Simulation summary

At the DFT (r2SCAN) level, SiGe (Pmma) shows an average volume per atom of 21.4 Å^3/atom.
At the TPSS level, Bi₂RuFeO₆ (R3) (remark: doubtful: it includes the strain energy of another functional's geometry) shows a ΔE_f of -1.10 eV/atom.
According to PET-OMat-S (machine-learned potential), Mn2Fe2PtNi3 (Amm2) (remark: without LO-TO splitting) has a maximum zone-center phonon frequency (no LO-TO splitting) of 283 cm^-1.
According to PET-MAD-S 1.6+D3(BJ) (machine-learned potential), epsilon-indium monoselenide (P-6m2) has a G_VRH of 15.46 GPa, a polycrystalline Young's modulus (Hill) of 39.40 GPa, an elastic stiffness c11 of 69.36 GPa, an elastic stiffness c12 of 24.10 GPa, an elastic stiffness c13 of 12.66 GPa and an elastic stiffness c33 of 39.00 GPa.
According to PET-OMat-S (machine-learned potential), PbMgS₂ (P3m1) has a ΔE_f of -0.85 eV/atom.
According to DFT (r2SCAN), Al₂AsP (P3m1) has a Debye temperature derived from elastic moduli of 464.3 K.
At the PBE+U level, Eu2Cu9Co3As7 (P-6) shows an average volume per atom of 15.3 Å^3/atom.
According to DFT-PBEsol, PdPtGaAl (P4mm) (in the PdNiGaAl lattice) has an average nearest-neighbor distance ⟨d_NN⟩ of 2.550 Å and a mean Pt-site bond distance (CN = 8) of 2.577 Å.
According to DFT-PBE, a sheet of ZrTiS₂Se₂ (in-plane uniaxial ε = +2%, ⊥ shortest lattice translation) has an energy difference ΔE with respect to the unstrained lattice of 3.262 meV/atom and a uniaxial stress (tension positive) of 1.372 N/m.
At the DFT-PBE level, a sheet of vanadium diselenide (+1% uniaxial strain along the shortest lattice vector) (remark: not the ground state; doubtful) shows a density of electronic states g(E) within roughly 0.2 eV on either side of the Fermi level of 0.474 states/eV per atom, a spin polarization near the Fermi level of -13.22 % and a largest local spin magnetic moment μ_spin of 0.774 Bohr magnetons.
According to PBEsol+D3(BJ), Cd₃In (Immm) (+1.6% [100] uniaxial strain) has an average volume per atom of 21.2 Å^3/atom.
At the LDA (VWN) level, h-boron nitride (P6₃/mmc) (+2.4% biaxial strain parallel to (0001)) (remark: doubtful) shows a reciprocal of the direction-averaged inverse hole effective mass of 0.967 m0.
At the PBE+D3 level, In₃NAs₂ (Imm2) shows an average volume per atom of 24.0 Å^3/atom.
At the SevenNet-0 (machine-learned potential) level, Ni₂Cu₅ (R-3m) (-1.2% biaxial strain parallel to (0001)) shows an average volume per atom of 11.2 Å^3/atom.
According to PBE+D3(BJ), MgPb5Se3Te3 (P3m1) has a ΔE_f of -0.39 eV/atom.
At the MACE-MPA-0 (machine-learned potential) level, RuCoIrSi₆ (I4mm) shows a bulk modulus B_0 of 171 GPa.